DFT-r2SCAN run on CdI2-type ferrous bromide (P-3m1, No. 164) finished: mean density of states in a window of roughly ±0.2 eV centred on E_F = 0.820 states/eV per atom, average electron speed at the Fermi level = 1.566 10⁵ m/s, spin polarisation near the Fermi level = -100 %, max. atomic spin moment m_s = 3.577 Bohr magnetons; vs experimental value: ordered moment 4.4 μB (hexagonal, for Fe, neutron diffraction)
SCAN run on PtPb4 (P4/nbm, No. 125), at p = 3 GPa (remark: doubtful: the k-mesh, or the interpolation on it, may be too coarse) finished: mean density of states in a window of roughly ±0.2 eV centred on E_F = 0.435 states/eV per atom
DFT-r2SCAN run on Au4Li (R-3m, No. 166), biaxially strained by -0.5% in the (0001) plane finished: mean density of states in a window of roughly ±0.2 eV centred on E_F = 0.264 states/eV per atom
DFT-PBEsol run on C54-titanium disilicide, +2% axial strain in the [001] direction finished: mean density of states in a window of roughly ±0.2 eV centred on E_F = 0.388 states/eV per atom
WC run on Mo2Ni (P-3m1, No. 164), using the Ru2Ni cell parameters finished: mean density of states in a window of roughly ±0.2 eV centred on E_F = 0.953 states/eV per atom, average electron speed at the Fermi level = 3.960 10⁵ m/s
DFT-PBE run on NbW2Mo2 (Cm), +3.6% biaxial strain in the (001) plane, other dimensions held finished: mean density of states in a window of roughly ±0.2 eV centred on E_F = 0.495 states/eV per atom, E_strained − E_unstrained = 69.27 meV atom⁻¹, average in-plane stress (σ_xx + σ_yy)/2 (tensile > 0) = 17.63 GPa
TPSS run on HfTi2C2N (P-3m1, No. 164) finished: mean density of states in a window of roughly ±0.2 eV centred on E_F = 0.236 states/eV per atom
DFT-PBEsol run on copper monoselenide (P4_2/mmc, No. 131) finished: mean density of states in a window of roughly ±0.2 eV centred on E_F = 0.340 states/eV per atom, average electron speed at the Fermi level = 7.588 10⁵ m/s, elastic stiffness c11 = 106.0 GPa, elastic stiffness c12 = 28.66 GPa, elastic stiffness c13 = 65.86 GPa, elastic stiffness c33 = 171.9 GPa
SCAN run on Pd2Ge (P6_3/mmc, No. 194), at p = 6 GPa finished: mean density of states in a window of roughly ±0.2 eV centred on E_F = 0.470 states/eV per atom
PBE+D3(BJ) run on LiAg2Al (Fm-3m, No. 225) finished: mean density of states in a window of roughly ±0.2 eV centred on E_F = 0.264 states/eV per atom, average electron speed at the Fermi level = 12.38 10⁵ m/s, Voigt–Reuss–Hill shear modulus = 40.70 GPa, E_Hill = 105.7 GPa, elastic stiffness c11 = 114.0 GPa, elastic stiffness c12 = 74.42 GPa
PW91 run on MnCoPd3Ni3 (P-4m2, No. 115), biaxially strained by -1.5% in the (100) plane finished: mean density of states in a window of roughly ±0.2 eV centred on E_F = 1.048 states/eV per atom, spin polarisation near the Fermi level = -61.14 %, max. atomic spin moment m_s = 3.466 Bohr magnetons
DFT (LDA) run on ZrSi3Ge4 (P3m1, No. 156) (remark: doubtful) finished: mean density of states in a window of roughly ±0.2 eV centred on E_F = 0.178 states/eV per atom